Simulation summary

Calculations on V(B)^0 in cubic B6 Ni20 Sn3 (Fm-3m, No. 225) (supercell size: 29 atoms) with DFT-PBEsol (remark: doubtful) yield a net spin moment of the cell of 0.003 μB and a largest spin moment on one atom of 0.000 μB. Calculations on La(Sr) in cubic strontium titanate (25% La doping) with DFT-PBEsol (remark: doubtful) yield a net spin moment of the cell of 0.250 μB and a largest spin moment on one atom of 0.054 μB.